Relaxed structures from a DFT study of N on O's site near the interface of amorphous HfO2 on amorphous InGaZn4O7

They can include metastable forms and reference structures, such as a clean host or a free molecule. Learned potentials proposed many of the starting structures, and made any amorphous part.

A periodic cell (Ga22Hf80In22NO313Zn88, net moment 1 μB), relaxed in HSE06:
526
Lattice="11 11 0 -11 11 0 0 0 26.5684" pbc="T T T"
O -6.6 8.619 0.1
N 4.346 8.679 0.172
O -0.057 7.111 0.548
O -0.044 18.12 0.548
O 2.957 17.479 0.632
O 2.935 6.403 0.667
In 1.454 2.494 0.854
O 6.704 8.936 0.883
O -4.21 8.975 0.883
O -1.276 9.499 0.869
In 1.475 13.519 0.851
O -1.324 20.487 0.892
Zn 0.124 21.778 1.042
Zn -3.652 7.107 1.093
Zn 0.182 10.779 1.059
Zn -3.668 18.086 1.105
O -4.827 5.557 1.307
O -4.837 16.528 1.326
Zn -8.145 8.379 1.375
O -9.147 9.971 1.448
Zn -5.098 12.785 1.411
Zn 5.895 12.841 1.444
O 1.232 4.444 1.486
Zn 2.873 8.357 1.482
In -3.002 10.513 1.549
O -5.847 10.975 1.495
O 5.203 11.03 1.515
O 1.3 15.484 1.463
O 1.847 9.952 1.58
In 7.93 10.493 1.572
Zn 4.411 17.009 1.942
O -0.151 1.563 2.028
Zn 4.412 5.995 1.992
O -0.125 12.588 2.016
Zn 3.342 11.072 2.131
Zn -0.827 7.92 2.18
Zn -7.688 11.06 2.153
Zn -0.832 18.914 2.184
O -3.173 12.427 2.28
O 7.798 12.426 2.304
Zn -5.45 9.171 2.455
Zn 5.473 9.16 2.477
O -8.388 12.858 2.477
O 2.636 12.872 2.471
O -5.605 14.205 2.596
O 5.378 14.285 2.595
O -2.111 4.11 2.7
Zn -4.083 4.396 2.707
O -2.109 15.111 2.692
Zn -4.09 15.348 2.71
Ga -1.712 2.346 2.772
O -2.567 7.232 2.778
O -6.752 7.83 2.813
Ga -1.69 13.354 2.762
O -2.572 18.227 2.777
O 4.24 7.761 2.919
Zn 1.47 5.151 3.22
Zn 1.474 16.18 3.214
O 3.447 5.388 3.634
O 7.037 9.926 3.551
O -3.947 9.952 3.557
O 3.449 16.46 3.622
Zn 0.973 1.837 3.723
O 0.116 6.493 3.669
Zn 0.997 12.838 3.716
In -7.269 14.189 3.742
In 3.728 14.225 3.745
O 0.109 17.498 3.671
O -0.742 9.159 3.923
O -0.73 20.157 3.924
O -7.021 10.569 4.003
O 4 10.552 3.994
In -1.951 5.695 4.13
In -1.964 16.688 4.127
Zn -2.795 8.648 4.397
Zn 8.205 8.639 4.395
Zn -5.222 11.211 4.394
Zn 5.789 11.219 4.381
O 1.727 14.534 4.435
O -1.047 1.868 4.508
O 1.722 3.509 4.451
O -1.034 12.868 4.497
Ga 3.69 18.125 4.508
O -3.909 4.882 4.634
Ga 3.619 7.02 4.628
O 2.189 8.332 4.609
O -3.917 15.865 4.629
O 2.205 19.338 4.615
Zn -0.862 10.932 4.721
Zn 10.134 10.928 4.726
Ga 0.4 7.941 4.78
Ga 0.41 18.936 4.786
O -5.991 13.062 5.047
O 5.015 13.074 5.032
O -9.723 11.3 5.107
O 1.289 11.301 5.094
Ga -8.26 10.036 5.183
Ga 2.744 10.019 5.157
Zn -4.646 14.356 5.502
Zn 6.358 14.37 5.497
O -2.719 7.19 5.668
O -5.941 7.407 5.682
O 5.038 7.367 5.743
O -2.729 18.181 5.665
Zn 1.045 4.671 5.923
O -0.957 4.954 5.868
Zn 1.019 15.658 5.933
O -0.979 15.941 5.864
Zn -1.437 3.056 6.101
Zn -4.478 6.149 6.091
O -2.085 10.433 6.129
O 8.901 10.429 6.124
Zn -1.442 14.042 6.097
Zn -4.477 17.134 6.091
O 2.378 6.074 6.285
O -4.976 10.852 6.381
O 6.015 10.851 6.374
O 2.288 17.034 6.398
O 0.08 7.923 6.582
O 0.055 18.929 6.578
Ga 1.188 1.344 6.66
Ga 1.194 12.331 6.654
O -3.234 13.42 6.748
O 7.764 13.427 6.744
Zn -5.644 8.991 6.77
Zn 5.361 8.983 6.762
Zn -6.329 12.294 6.781
Zn 4.675 12.305 6.767
O 0.454 2.982 6.937
O 3.303 9.516 6.881
O -7.663 9.557 6.887
Ga 7.682 11.516 6.949
O 0.449 13.963 6.934
O -5.64 15.502 6.904
O 5.355 15.521 6.9
Ga -3.312 11.511 6.954
In -1.54 6.563 7.326
In -1.546 17.559 7.321
Zn -0.817 9.558 7.366
O 2.86 12.135 7.414
O -8.149 12.152 7.426
Zn -0.827 20.564 7.367
Zn 3.714 5.299 7.505
Zn 3.691 16.278 7.505
Zn 1.989 7.647 7.56
Zn 1.921 18.572 7.624
O 0.137 0.274 7.728
O 0.152 11.261 7.73
O -3.371 5.533 7.995
O -3.37 16.529 7.998
O -4.66 8.343 8.37
O 6.346 8.349 8.371
In -4.416 14.66 8.432
In 6.58 14.666 8.43
Ga -8.332 10.45 8.474
Ga 2.667 10.455 8.473
O -5.75 13.02 8.51
O 5.249 13.024 8.501
Zn 0.644 3.887 8.73
O -0.325 5.571 8.739
Zn 0.647 14.886 8.725
O -0.32 16.574 8.734
O -1.606 8.387 8.753
O -3.296 11.259 8.761
O 7.7 11.263 8.756
O -1.607 19.388 8.757
O 1.477 20.063 8.845
O 2.61 4.148 8.912
O 3.501 6.89 8.863
O 1.487 9.068 8.858
O 2.61 15.132 8.934
O 3.504 17.884 8.889
Zn 3.33 13.345 9.219
Zn -7.676 13.353 9.211
Ga 0.257 0.915 9.456
Zn -6.368 8.353 9.485
Zn 4.635 8.355 9.479
Ga 0.26 11.916 9.455
In -4.261 6.462 9.62
O -6.804 10.248 9.609
O 4.199 10.251 9.601
Zn -5.256 11.534 9.625
Zn 5.747 11.537 9.618
In -4.259 17.463 9.619
O -0.299 2.585 9.823
In -3.295 9.342 9.807
In 7.706 9.345 9.806
O -8.946 11.757 9.843
O 2.059 11.767 9.841
O -0.304 13.584 9.817
O -5.644 15.902 10.039
O 5.364 15.895 10.043
In -0.06 8.936 10.286
In -0.062 19.939 10.291
O -0.868 10.866 10.394
O 10.125 10.869 10.394
Zn -2.742 12.356 10.439
Zn 8.261 12.356 10.437
O -3.631 14.126 10.408
O 7.374 14.124 10.404
In 3.309 5.51 10.461
Ga -0.726 5.924 10.469
In 3.318 16.5 10.471
Ga -0.726 16.924 10.465
O -2.571 6.12 10.885
O -4.933 7.989 10.871
O 6.065 7.989 10.868
O -2.571 17.12 10.884
O -6.926 13.093 11.045
O 4.087 13.085 11.05
O 0.512 7.129 11.081
O -4.09 10.983 11.099
O 6.911 10.983 11.096
O 0.515 18.128 11.074
Zn 5.579 14.347 11.372
Zn -5.431 14.353 11.367
O -2.067 8.866 11.489
In -7.668 10.983 11.539
In 3.336 10.982 11.538
O -2.068 19.866 11.491
Zn -2.576 4.27 11.638
Zn -2.576 15.271 11.639
O -0.577 4.558 11.716
O -0.577 15.558 11.713
Zn -0.235 2.629 11.78
Zn -0.233 13.629 11.774
O -9.4 9.808 11.939
O 1.603 9.815 11.943
O 2.304 4.61 12.084
O 3.708 6.926 12.061
O 2.304 15.605 12.089
O 3.713 17.915 12.079
Zn 2.052 7.964 12.173
Zn -1.575 10.617 12.242
Zn 9.419 10.618 12.244
Zn 2.055 18.957 12.169
O -1.918 12.6 12.296
O 9.081 12.601 12.297
Zn -8.251 13.677 12.402
Zn 2.754 13.673 12.404
Zn -2.697 7.389 12.552
Ga -5.834 7.953 12.582
Ga 5.164 7.953 12.577
O -6.286 9.741 12.59
O 4.716 9.742 12.589
Zn -2.701 18.389 12.551
Zn -4.629 10.789 12.948
Zn 6.372 10.789 12.945
O 1.024 1.838 12.976
O 1.024 12.84 12.974
Zn 0.547 5.462 13.08
Zn 0.552 16.455 13.077
O -5.856 15.018 13.172
O 5.147 15.018 13.173
O -4.456 7.036 13.43
O 6.54 7.034 13.428
O -7.272 11.944 13.458
O 3.724 11.942 13.461
O -2.821 4.104 13.562
Zn 3.477 5.109 13.633
O -2.822 15.104 13.563
Zn 3.482 16.111 13.634
Zn -9.955 10.865 13.696
Zn 1.049 10.867 13.696
O 1.393 7.128 13.784
O -4.459 12.623 13.786
O 6.541 12.622 13.785
O 1.39 18.126 13.78
O -1.445 6.662 13.887
O -0.798 9.977 13.883
Ga -2.731 13.275 13.864
Ga 8.268 13.276 13.864
O -1.45 17.663 13.886
O -0.799 20.976 13.882
Zn -4.509 5.091 13.982
Zn -4.512 16.091 13.982
Zn -0.255 8.127 14.343
O -3.831 9.599 14.291
O 7.168 9.598 14.289
Zn -0.257 19.125 14.339
O 2.953 3.202 14.404
O 2.955 14.203 14.406
O -0.073 4.271 14.642
Zn -6.928 10.268 14.612
Zn 4.073 10.267 14.613
O -0.074 15.271 14.639
O -6.485 8.211 14.729
O 4.513 8.209 14.727
Hf -6.193 13.241 14.681
Hf 4.807 13.24 14.682
O -8.817 9.731 14.898
O 2.184 9.73 14.903
Hf 1.133 2.694 14.985
Hf 1.133 13.694 14.982
O -1.699 12.534 15.189
O 9.3 12.533 15.187
Hf -1.721 5.265 15.357
O 3.101 5.761 15.446
Hf 2.576 7.72 15.43
Hf -2.257 10.335 15.381
Hf 8.742 10.332 15.381
Hf -1.724 16.262 15.352
O 3.1 16.763 15.446
Hf 2.575 18.72 15.424
Hf -4.49 7.854 15.531
Hf 6.507 7.853 15.53
O -3.731 5.902 15.617
O -10.029 11.862 15.599
O 0.973 11.862 15.597
O -3.735 16.901 15.617
O -6.231 11.699 16.022
O 4.77 11.697 16.022
O -5.898 14.776 16.041
O 5.1 14.776 16.04
O -2.525 8.353 16.114
O -2.529 19.352 16.114
O -2.807 3.77 16.238
O 0.645 7.951 16.166
O -2.81 14.769 16.239
O 0.644 18.949 16.161
O -0.751 10.003 16.626
O -3.466 11.47 16.552
O 7.535 11.466 16.553
O -0.752 21 16.625
O 1.826 3.314 16.808
O 1.822 14.317 16.806
Hf -9.695 10.28 16.867
Hf 1.306 10.282 16.869
O -5.613 6.577 17.015
O 5.386 6.576 17.019
O -5.126 9.11 17.011
O 5.87 9.107 17.011
Hf 3.381 4.629 17.124
O -1.179 6.035 17.138
Hf 3.38 15.631 17.124
O -1.184 17.031 17.132
O -8.1 8.771 17.193
O 2.9 8.772 17.199
Hf -2.276 13.076 17.231
Hf 8.728 13.075 17.227
Hf -4.408 4.719 17.375
Hf -4.407 15.721 17.377
Hf -0.903 8.045 17.471
Hf -0.905 19.04 17.467
Hf -5.154 11.078 17.669
Hf 5.846 11.073 17.669
O -0.755 3.512 18.054
O -9.065 11.702 18.081
O 1.937 11.706 18.076
O -0.756 14.514 18.059
Hf -6.524 7.932 18.184
Hf 4.473 7.929 18.192
O -0.854 1.035 18.297
O 2.975 6.226 18.313
O -0.853 12.039 18.297
O -3.76 13.871 18.337
O 7.237 13.862 18.329
O 2.976 17.226 18.316
Hf 0.901 2.306 18.514
Hf 0.902 13.308 18.511
O -6.119 15.264 18.498
O 4.88 15.263 18.496
O 0.326 20.393 18.645
O -3.323 5.813 18.744
O 0.321 9.403 18.651
O -3.32 16.821 18.75
O -2.255 8.672 18.918
O -2.252 19.664 18.919
O -6.271 9.884 18.967
O 4.739 9.877 18.975
O -3.505 11.298 19.01
O 7.49 11.287 19.011
O 2.318 3.8 19.205
Hf -1.453 5.094 19.187
O -5.915 12.489 19.211
O 5.084 12.484 19.21
O 2.317 14.799 19.203
Hf -1.446 16.097 19.189
O 0.312 6.874 19.34
O 0.299 17.856 19.332
Hf -1.64 10.609 19.57
Hf 9.354 10.605 19.569
O -5.367 7.428 19.831
O 5.625 7.411 19.838
Hf 1.85 5.681 20.074
Hf -6.821 14.226 20.087
Hf 4.18 14.224 20.084
Hf 1.847 16.676 20.075
Hf -3.34 7.684 20.289
Hf 7.656 7.665 20.278
Hf -3.798 12.985 20.322
Hf 7.199 12.982 20.315
O -2.354 3.628 20.369
Hf 1.068 8.764 20.374
O -2.351 14.629 20.38
Hf 1.062 19.763 20.371
O 0.625 1.996 20.517
O 0.628 12.994 20.516
O 2.761 7.569 20.616
O -8.608 10.301 20.58
O 2.396 10.307 20.565
Hf -6.651 10.969 20.557
Hf 4.354 10.966 20.561
O 2.752 18.566 20.618
O -0.057 4.674 20.719
O -0.056 15.668 20.724
O 8.977 12.119 20.842
O -2.012 6.402 20.919
O -2.02 12.12 20.851
O -2.014 17.393 20.924
O -0.123 10.338 21.054
O -5.111 14.415 21.107
O 5.888 14.409 21.104
O -0.129 21.334 21.05
O 3.562 4.988 21.185
O -7.676 12.662 21.179
O 3.328 12.662 21.178
O 3.558 15.982 21.185
O -2.648 9.513 21.286
O 8.348 9.508 21.286
O -4.847 11.513 21.426
O 6.157 11.514 21.428
Hf -0.997 2.731 21.566
Hf -0.986 13.732 21.566
Hf -6.311 7.386 21.665
Hf 4.686 7.385 21.677
Hf -9.427 11.712 21.838
Hf 1.58 11.711 21.835
O -6.289 9.442 21.892
O 4.721 9.435 21.896
O -4.29 7.983 22.15
O -0.047 7.991 22.07
O 6.717 7.964 22.143
O -0.049 18.98 22.063
O 1.395 5.95 22.305
O 1.395 16.94 22.307
Hf -0.774 5.89 22.448
Hf -0.783 16.889 22.457
O -5.26 5.886 22.633
O 5.729 5.888 22.671
Hf -4.405 10.036 22.709
Hf 6.633 10.016 22.679
O -3.163 13.531 22.665
O 7.852 13.54 22.653
Hf -1.121 9.864 22.842
O -0.161 1.159 22.938
O -0.156 12.149 22.946
Hf -1.099 20.858 22.855
O 1.74 3.264 22.974
O -9.408 9.728 23.018
O 1.654 9.719 23
O 1.723 14.259 22.969
Hf -4.466 15.073 22.966
Hf 6.536 15.07 22.959
Hf 2.95 4.696 23.134
Hf 2.942 15.683 23.131
O -0.699 3.946 23.183
O -0.709 14.941 23.19
O 3.557 18.28 23.35
O -2.727 5.492 23.418
O 3.549 7.238 23.365
O -2.73 16.497 23.429
Hf 1.524 7.711 23.473
O 8.292 10.889 23.539
Hf 1.528 18.706 23.461
O -2.72 10.887 23.557
O -6.386 14.496 23.636
O 4.612 14.499 23.628
O -2.176 8.283 23.79
O -8.651 11.993 23.784
O 2.368 12.002 23.774
O -2.158 19.268 23.786
Hf -3.888 7.077 24.086
Hf -3.89 18.088 24.099
O -5.276 11.597 24.227
O 5.728 11.646 24.241
Hf 0.538 2.472 24.486
O -0.049 6.728 24.474
O -4.946 8.892 24.485
O 6.116 8.936 24.471
Hf 0.535 13.469 24.491
O -0.042 17.724 24.478
Hf -3.25 12.513 24.638
Hf 7.76 12.506 24.633
O -0.193 9.644 24.72
O 2.452 16.686 24.848
O -0.23 20.676 24.76
Zn -1.866 4.142 24.874
O 2.413 5.663 24.861
Hf -6.953 12.893 24.851
Hf 4.063 12.905 24.853
O 7.177 14.577 24.949
Zn -1.866 15.143 24.884
Hf -9.168 10.436 25.009
Hf 1.851 10.441 24.978
O -3.824 14.586 24.957
O -1.458 2.108 25.085
O -1.464 13.103 25.098
O -5.401 6.123 25.24
O 5.601 6.148 25.283
O 2.195 8.428 25.282
O 2.149 19.415 25.272
Hf -7.089 7.163 25.448
Hf 3.872 7.101 25.483
O 2.388 2.898 25.61
Hf -1.154 8.095 25.639
O 2.385 13.911 25.596
Hf -1.155 19.097 25.648
O -0.027 4.103 25.727
O -7.338 11.03 25.745
O -0.02 15.112 25.731
O 3.664 11.038 25.752
O -2.806 6.985 25.897
O -2.81 17.997 25.911
O 0.802 0.883 26.05
Hf -5.44 10.192 26.039
Hf 5.578 10.231 26.021
O 0.824 11.871 26.046
Zn 5.916 15.412 26.248
O -3.72 11.396 26.303
O 7.328 11.374 26.296
Zn -5.089 15.4 26.264
Hf 1.07 5.618 26.425
O -5.891 13.604 26.366
O 5.103 13.626 26.38
Hf 1.089 16.642 26.392
